First-principles data

* gaseous CH2I, name: iodomethyl radical: r²SCAN-D4//ωB97X-D3(BJ) (remark: not checked against measurements) vertical ionization potential 8.54 eV, vertical EA 0.26 eV, adiabatic EA 0.94 eV, anion vertical electron detachment energy (VEDE) 1.71 eV
* gaseous Rh(NH2), name: amidorhodium: B2GP-PLYP-D3(BJ)//ωB97X-D3(BJ) (remark: not checked against measurements) vertical ionization potential 7.48 eV, IP_ad 7.50 eV, vertical EA 0.57 eV, adiabatic EA 0.69 eV
* gaseous Ir(C4H6), name: (butadiene)iridium: ωB97M-V//ωB97X-D3(BJ) (remark: not checked against measurements) vertical ionization potential 6.37 eV, IP_ad 6.19 eV, vertical EA 0.49 eV, adiabatic EA 1.06 eV, anion vertical electron detachment energy (VEDE) 0.96 eV
* gaseous MoF(NH2), name: amidofluoromolybdenum: CCSD(T)//ωB97X-D3(BJ) (remark: not checked against measurements) vertical ionization potential 8.11 eV, IP_ad 7.75 eV, vertical EA 0.72 eV
* gaseous BCl(OH2), name: aquachloroboron: ωB97M-V//ωB97X-D3(BJ) (remark: not checked against measurements) vertical ionization potential 10.50 eV, IP_ad 7.39 eV, vertical EA 0.07 eV
* gaseous NiMe, name: methylnickel: B2GP-PLYP-D3(BJ)//ωB97X-D3(BJ) (remark: not checked against measurements; spin-contaminated) vertical ionization potential 7.66 eV, IP_ad 7.65 eV, vertical EA 0.52 eV
* gaseous Si(iPr)F3, name: trifluoro(isopropyl)silane: B2GP-PLYP-D3(BJ)//ωB97X-D3(BJ) (remark: not checked against measurements) vertical ionization potential 11.40 eV, IP_ad 10.26 eV
* gaseous SiMeI, name: iodo(methyl)silicon: B2GP-PLYP-D3(BJ)//ωB97X-D3(BJ) (remark: not checked against measurements) vertical ionization potential 8.52 eV, IP_ad 8.16 eV, vertical EA 0.95 eV, adiabatic EA 1.16 eV, anion vertical electron detachment energy (VEDE) 1.26 eV
* gaseous IrCl(NH2), name: amidochloroiridium: ωB97M-V//ωB97X-D3(BJ) (remark: not checked against measurements; a ground state's spin is unsure) vertical ionization potential 8.91 eV, IP_ad 8.81 eV, adiabatic EA 2.27 eV
* gaseous tBu-amd, name: the neutral radical of the N,N'-di-tert-butylacetamidinato ligand: r²SCAN-D4//ωB97X-D3(BJ) (remark: not checked against measurements) vertical ionization potential 8.11 eV, adiabatic IE with rearrangement upon ionization 5.28 eV, vertical EA 1.72 eV, anion vertical electron detachment energy (VEDE) 1.99 eV
* gaseous PF2Br, name: bromodifluorophosphine: B2GP-PLYP-D3(BJ)//ωB97X-D3(BJ) vertical ionization potential 10.88 eV
* gaseous TiFCl2, name: dichlorofluorotitanium: PBE0-D3(BJ)//ωB97X-D3(BJ) vertical ionization potential 9.41 eV
* gaseous SeOF4, name: tetrafluorooxoselenium: PBE0-D3(BJ)//ωB97X-D3(BJ) (remark: not checked against measurements) vertical ionization potential 13.02 eV, IP_ad 12.07 eV, vertical EA 1.69 eV, anion vertical electron detachment energy (VEDE) 5.34 eV
* gaseous BF2(OH2), name: aquadifluoroboron: B2GP-PLYP-D3(BJ)//ωB97X-D3(BJ) (remark: not checked against measurements) vertical ionization potential 8.12 eV, IP_ad 5.70 eV, vertical EA 0.09 eV, adiabatic electron affinity (anion is a weakly bound complex of fragments) 1.48 eV, vertical detachment energy of the anion (weakly bound fragments) 2.24 eV
* gaseous HfCpMe, name: (cyclopentadienyl)(methyl)hafnium: PBE0-D3(BJ)//ωB97X-D3(BJ) (remark: not checked against measurements) vertical ionization potential 6.37 eV, IP_ad 5.91 eV, vertical EA 0.37 eV, adiabatic EA 0.40 eV, anion vertical electron detachment energy (VEDE) 0.40 eV
* gaseous RuO2(OH)2, name: dihydroxodioxoruthenium: ωB97M-V//ωB97X-D3(BJ) (remark: not checked against measurements; unsure, as CCSD(T) disagrees; the double hybrid and the other functionals disagree) vertical ionization potential 10.68 eV